Simulation summary

At the MACE-MPA-0 (machine-learned potential) level, Cu2ZnSnSeSTe2 in Cm shows a formation energy of -0.32 eV/atom.
At the GGA-PBEsol level, tetragonal Cu2 Ge1 La2 Si1 in P4mm, No. 99 (remark: without LO-TO splitting) shows a highest zone-center phonon frequency of 264 cm-1.
According to vdW-DF3-opt2, tetragonal S5 Sn4 in I4/m, No. 87 has a density of states within about 0.2 eV of the Fermi level of 0.445 states/eV per atom.
According to r²SCAN, orthorhombic Al2 Hg1 Sr1 Zn1 in Cmcm, No. 63 has a density of 6.204 g/cm³, a mean distance to the nearest neighbour of 2.759 Å, a lattice constant a of 6.176 Å, a lattice constant b of 11.57 Å, a lattice constant c of 6.107 Å and a mean distance from Zn to its 5 nearest neighbours of 2.615 Å.
According to DFT-LDA, tetragonal Al2 Be1 N4 Si1 in I-42m, No. 121 has a calculated smallest direct gap of 3.352 eV.
According to r²SCAN, orthorhombic Hf1 Pt2 Sr1 in Cmmm, No. 65 has a lattice constant a of 4.787 Å, a lattice constant b of 4.789 Å, a lattice constant c of 7.472 Å, a density of 12.72 g/cm³, a mean distance to the nearest neighbour of 2.926 Å and a mean distance from Hf to its 8 nearest neighbours of 2.797 Å.
According to GGA-PBEsol, monoclinic Pb5 Sr1 Te6 in C2/m, No. 12 (fixed SrCa5Te6 cell) has a lowest optical phonon at the zone centre (negative if imaginary) of 33.34 cm⁻¹.
At the GLLB-SC level, triclinic As4 Cs3 H4 Rb1 in P1, No. 1 shows a calculated smallest direct gap of 2.033 eV.
According to r²SCAN+D3(BJ), rhombohedral CNH6F in R3m, No. 160 (remark: without LO-TO splitting) has a highest zone-center phonon frequency of 3136 cm-1.
At the r²SCAN level, monoclinic Ba1 Mg1 Se2 in Cm, No. 8 shows a mean electronic relative permittivity of 5.665 and a long-wavelength refractive index (mean over directions) of 2.380.
At the GGA-PBEsol level, cubic B1 Ga3 N4 in P-43m, No. 215 shows a highest zone-centre vibration of the computed cell of 733.9 cm⁻¹ and an energy of mixing from BN and GaN in the F-43m structure of 190.3 meV/atom.
At the GGA-PBEsol level, tetragonal Mo1 Si2 Ta5 in P-4m2, No. 115 shows an elastic constant C33 of 432.0 GPa, an elastic constant C44 of 92.05 GPa, a Poisson's ratio (Hill average) of 0.288, a longitudinal speed of sound in a polycrystal of 5.162 km/s, a transverse speed of sound in a polycrystal of 2.814 km/s and an elastic Debye temperature of 371.3 K.
At the GGA-PBEsol level, tetragonal As4 Be1 Mg1 Si2 in I-4, No. 82 (remark: doubtful) shows a static dielectric constant of 12.7.
At the GGA-PBEsol level, orthorhombic strontium hafnate in Cmcm, No. 63 (+1% (001) biaxial strain) shows a calculated band gap of 4.03 eV. In experiments on unstrained SrHfO3 (cubic perovskite, Pm-3m), the band gap is 6.1 eV.
At the RS-DDH level, trigonal Al1 P1 Si1 in P3m1, No. 156 shows a calculated band gap of 1.57 eV.
At the HSE level, AuTlBr4 in C2/m (-1.5% biaxial strain in the (010) plane) shows a calculated smallest direct gap of 1.581 eV.
According to rSCAN, tetragonal B1 Ga1 P2 in P-4m2, No. 115 has a hole mass (harmonic mean over directions) of 0.244 m_e.
At the SCAN0 level, orthorhombic In1 N4 Sc2 Y1 in Pmm2, No. 25 (-2% (010) biaxial strain) shows a calculated band gap of 2.85 eV.
At the GGA-PBEsol level, trigonal Ag1 Cu1 In2 Ni2 in P3m1, No. 156 (-1% (11-20) biaxial strain) shows a calculated band gap of 0.00 eV.
At the r²SCAN+SOC level, Pd4CuSi3 in P4/mmm shows a volume of 13.7 Å³/atom.
According to GGA-PBEsol, SrMn2Sb2 in P-3m1 (-2% biaxial strain in the (0001) plane) (remark: not the ground state) has a net magnetic moment of 1.26 μB/atom.
According to GGA-PBEsol, rhombohedral F8 Li6 Sr1 in R-3, No. 148 has a formation energy of -3.08 eV/atom.
According to MS-B86bl, tetragonal Co1 Pt1 Zn1 Zr1 in I-4m2, No. 119 has a volume of 15.3 Å³/atom.
At the GW (G0W0@HSE06) level, monoclinic Al4 As3 B1 Sb2 in Cm, No. 8 shows a calculated smallest direct gap of 1.608 eV.